{"formula": "CsLi14S20Sb4Ta", "sg": "P2_1", "xc": "r2SCAN+rVV10", "magnetic moment per atom [μ_B/atom]": 0.00}
{"formula": "As4SiSnZn2", "sg": "I-4", "case": "H interstitial (H(i))", "xc": "r2SCAN, against HSE06's band edges", "donor ionization energy [eV]": 0.60, "acceptor ionisation energy (EA − EV) [eV]": 0.76, "ionisation energy of the defect's deepest level with respect to the closer band edge [eV]": 0.60, "formation energy of H_i⁺ at the VBM [eV]": 1.08}
{"formula": "(100)-oriented CaGa2Pd2 surface", "sg": "Fddd", "xc": "r²SCAN", "electron work function [eV]": 3.70}
{"formula": "Ga3GeMgN5", "sg": "Cmc2_1", "xc": "HSE06", "computed minimum direct band gap [eV]": 2.75, "computed fundamental gap including spin–orbit effects [eV]": 2.75}
{"formula": "B15Co16", "sg": "Cm", "xc": "r²SCAN", "remark": "the magnetic order is undecided", "magnetic moment per atom [μ_B/atom]": 0.00}
{"formula": "NiSbO4", "sg": "I41md", "xc": "r²SCAN", "volume per atom [A^3/atom]": 10.5}
{"formula": "(001)-oriented AuNa3O2 surface", "sg": "P4_2/mnm", "xc": "r²SCAN", "ionisation energy [eV]": 3.71}
{"formula": "Cs3Hf4N8O8Sc8", "sg": "R32", "xc": "r2SCAN+rVV10", "computed E_gap [eV]": 0.00}
{"formula": "SrSiF6", "sg": "R-3", "xc": "r²SCAN", "magnetic moment per atom [μ_B/atom]": 0.00}
{"formula": "IMg4SbTe2", "sg": "I-42m", "xc": "HSE06", "computed minimum direct band gap [eV]": 2.74, "computed fundamental gap including spin–orbit effects [eV]": 2.44}
{"formula": "CuNaSe4Y2", "sg": "Cmcm", "xc": "r²SCAN", "shallow-acceptor binding energy (hydrogenic effective-mass model) [meV]": 59.6, "effective Bohr radius of a hydrogenic acceptor [Å]": 6.6, "hydrogenic donor ionization energy ED [meV]": 77.2, "hydrogenic donor radius [Å]": 5.1, "effective static dielectric constant seen by a point charge": 18.4}
{"formula": "(10-17)-oriented MgNi7O16Sn4 surface", "sg": "R-3m", "xc": "r²SCAN", "remark": "may be polar", "surface formation energy [J/m^2]": 1.50}
{"formula": "InRu2Th2", "sg": "P4/mbm", "xc": "PBEsol", "ΔEf [eV per atom]": -0.42}
{"formula": "BNi8Zn8", "sg": "I4/mmm", "xc": "r²SCAN", "magnetic moment per atom [μ_B/atom]": 0.00}
{"formula": "Pt10As3Te17", "sg": "Cm", "xc": "r²SCAN", "volume per atom [A^3/atom]": 24.9}
{"formula": "(001)-oriented CNNdTh surface", "sg": "P4/nmm", "xc": "r²SCAN", "surface formation energy [J/m^2]": 0.89}
{"formula": "(101)-oriented BaNi2P4 surface", "sg": "Fddd", "case": "NM calculation", "xc": "r²SCAN", "electron work function [eV]": 3.84}
{"formula": "(001)-oriented LaN3OTh2 surface", "sg": "Pnma", "xc": "r2SCAN+rVV10", "ionisation energy I at the semilocal level [eV]": 2.90, "electron affinity Eea calculated with a semilocal XC functional [eV]": 1.63}
{"formula": "Sb4Te3Se3", "sg": "Cm", "xc": "HSE06", "computed minimum direct band gap [eV]": 0.31, "computed fundamental gap including spin–orbit effects [eV]": 0.00, "observed": "Sb2Se1.5Te1.5 (alloy): optical gap = 0.09 eV (optical properties)"}
{"formula": "Al2O4V", "sg": "Pmma", "case": "neutral vacancy on the vanadium sublattice (v(V))", "xc": "r2SCAN+U", "M_tot(with vacancy) − M_tot(pristine) [μ_B]": 1.02}
{"formula": "AlO6SnTa", "sg": "P4_2nm", "xc": "r²SCAN", "ΔEf [eV per atom]": -2.73}
{"formula": "AsCrO4", "sg": "Cmcm", "xc": "r²SCAN", "computed E_gap [eV]": 2.19}
{"formula": "(410)-oriented SiZr surface", "sg": "Pnma", "xc": "r²SCAN", "electron work function [eV]": 4.12}
{"formula": "Heusler GaRu2Ta", "xc": "r²SCAN", "volume per atom [A^3/atom]": 14.5}
{"formula": "Ba38Bi16LaMoO16", "sg": "I4/mmm", "xc": "r2SCAN+rVV10", "volumetric mass density [g cm⁻³]": 6.25, "energy above the convex hull of competing phases [meV/atom]": 100, "energy of cohesion [eV per atom]": 4.39, "total density of states (TDOS) at EF [per eV per atom]": 0.00}
{"formula": "Al5GeSe4", "sg": "P-3m1", "xc": "r²SCAN", "volume per atom [A^3/atom]": 25.5}
{"formula": "F30Na6SrTh6", "sg": "R-3", "xc": "r2SCAN+rVV10", "volume per atom [A^3/atom]": 14.0}
{"formula": "(121)-oriented SrZn2 surface", "sg": "Imma", "xc": "r²SCAN", "surface formation energy [J/m^2]": 0.70}
{"formula": "GaIMgO6", "sg": "P4_2nm", "xc": "r2SCAN+rVV10", "volumetric mass density [g cm⁻³]": 5.60, "energy above the convex hull of competing phases [meV/atom]": -29, "energy of cohesion [eV per atom]": 4.11}
{"formula": "I2TeZr2", "sg": "P6_3/mmc", "xc": "rev-vdW-DF2", "volumetric mass density [g cm⁻³]": 6.69, "energy above the convex hull of competing phases [meV/atom]": 8, "total density of states (TDOS) at EF [per eV per atom]": 0.12}
{"formula": "Ca4CrNi4O28P7", "sg": "P1", "xc": "r2SCAN+U", "remark": "the magnetic order is undecided", "maximum local magnetic moment [μ_B]": 1.75, "spontaneous magnetization [T]": 0.07, "energy advantage of parallel spin alignment over the best alternative arrangement [meV per magnetic atom]": -18}
{"formula": "N7NaZr5", "sg": "Cmcm", "xc": "the study of doping limits (r2SCAN, against HSE06's band edges)", "p-type Fermi level limit above Ev [eV]": 1.67}